With r2SCAN+rVV10, we obtain for AgPbI3 (space group P-31m) a net spin moment of 0.0 Bohr magnetons per atom.
Calculations on RbAgO (space group I4/mmm, No. 139) with r2SCAN+rVV10 yield a ρ of 4.89 g/cm^3, a decomposition energy ΔE_d (compound minus competing phases) of -36 meV atom⁻¹ and a cohesive energy of 3.14 eV atom⁻¹.
With r2SCAN, we obtain for TmMn₆Al₆ (space group Imm2, No. 44) (remark: 4f moments left out) a net spin moment of 0.0 Bohr magnetons per atom.
Calculations on La₂ICl₂ (space group C2/m, No. 12) (gap: HSE06, wavelength: 589, thickness: 500) with an independent-particle absorption spectrum (r2SCAN+rVV10, shifted to HSE06's gap) yield a theoretical absorption onset relative to the band gap of 0.08 eV, a polarization anisotropy of the absorption onset of 0.07 eV, an absorption coefficient at 589 nm of 27.70 per μm, a photovoltaic efficiency limit for an absorber thickness of 500 nm of 23.5 %, a refractive index at 589 nm of 2.22 and a birefringence at 589 nm of 0.916.
Calculations on TiMo₂C₂ (space group Pbcn, No. 60) with PBEsol yield a theoretical electronic band gap of 0.0 eV.
With r2SCAN+U+rVV10, we obtain for CuMn₂Cl₆ (space group C2/m, No. 12) a formation energy per atom of -1.3 eV atom⁻¹.
With PBE, we obtain for B2 PtAl (space group Pm-3m) a G of 32.7 GPa and a modulus of elasticity of 93 GPa.
With r2SCAN, we obtain for BaSrPI (space group R3̄m, No. 166) an electronic contribution to the dielectric constant from r2SCAN of 5.17.
Calculations on Y₂MgRu₃ (space group R3̄m, No. 166) with r2SCAN (remark: the magnetic order is undecided) yield a maximum atomic magnetic moment μ_max of 0.83 μ_B, a magnetic polarization J of 0.21 T, an abs((N_↑ − N_↓)/(N_↑ + N_↓)) at E_F of 4 % and an E(lowest non-FM order) − E(FM) of 1 meV per magnetic atom.
With r2SCAN+rVV10, we obtain for Cs₂PdAs₂ (space group Cmcm, No. 63) a theoretical electronic band gap of 1.0 eV.
With r2SCAN+rVV10, we obtain for CeBiSe2F2 (space group R-3m) (remark: the magnetic order is undecided) a maximum atomic magnetic moment μ_max of 0.96 μ_B, a magnetic polarization J of 0.08 T and an E(lowest non-FM order) − E(FM) of 0.0 meV per magnetic atom.
Calculations on Y₄BiO₄Cl (space group C2/m, No. 12) with HSE06 yield a theoretical electronic band gap of 0.3 eV.
With r2SCAN+U, we obtain for AgCoF₈ (space group C2/m, No. 12) a theoretical smallest direct band-gap energy E_g,dir of 0.33 eV.
Calculations on Mn₂Sc₇S₁₀ (space group C2/m, No. 12) with r2SCAN+rVV10 yield a ρ of 3.58 g/cm^3, a decomposition energy ΔE_d (compound minus competing phases) of 37 meV atom⁻¹ and a D(E_F) of 0.37 per eV per atom.
Calculations on CaAlTaO5 (space group C2/c) with an optimally tuned hybrid (PBE-based, with a spin-orbit correction) yield a theoretical E_g^dir − E_g (optimally tuned hybrid) of 0.07 eV.
Calculations on NiC4Bi2 (space group P21/m) with r2SCAN+rVV10 yield a net spin moment of 0.0 Bohr magnetons per atom.
With a learned potential, on a structure that the potential relaxed and DFT didn't, we obtain for Li₃P₇ (space group P2₁2₁2₁, No. 19) a MLIP-relaxed volume (no DFT relaxation) of 19.58 Å^3/atom, a MLFF formation energy E_form of the MLFF-optimised structure without DFT re-optimisation of -0.345 eV atom⁻¹ and a MLIP energy above competing phases (MLIP-relaxed structure, no DFT relaxation) of 74 meV atom⁻¹.
Calculations on Sr₂AcOsO₆ (space group P2₁/c, No. 14) with r2SCAN yield a cell volume per atom of 15 Å^3/atom.
Calculations on Rb2CrCl4 (space group I4/mmm) with r2SCAN+rVV10 yield a ρ of 2.71 g/cm^3, a decomposition energy ΔE_d (compound minus competing phases) of 50 meV atom⁻¹ and a cohesive energy of 3.46 eV atom⁻¹. In experiments on Rb2CrCl4 (phase not stated), the density is 2.91 g/cm³.
Calculations on MnNbO4 (space group P-1) with r2SCAN yield a net spin moment of 0.0 Bohr magnetons per atom.
With HSEsol, we obtain for CsTlWO4 (space group P3m1) a net spin moment of 0.0 Bohr magnetons per atom.
With a learned potential, on a structure that the potential relaxed and DFT didn't, we obtain for Cs3GaH6 (space group Fm-3m) a MLIP-relaxed volume (no DFT relaxation) of 18.70 Å^3/atom, a MLFF formation energy E_form of the MLFF-optimised structure without DFT re-optimisation of -0.157 eV atom⁻¹ and a MLIP energy above competing phases (MLIP-relaxed structure, no DFT relaxation) of 86 meV atom⁻¹.
With r2SCAN, we obtain for RbScS₂ (space group R3̄m, No. 166) a ρ of 3.32 g/cm^3 and a cohesive energy of 4.67 eV atom⁻¹.
Calculations on Na₅InO₄ (space group Fmmm, No. 69) (no spin) with r2SCAN yield a ρ of 3.21 g/cm^3 and a cohesive energy of 3.31 eV atom⁻¹.